Calculated properties

We ran r2SCAN+rVV10 on SbInPAs (space group #160) and found that its V/N is 30.3 Å³ per atom.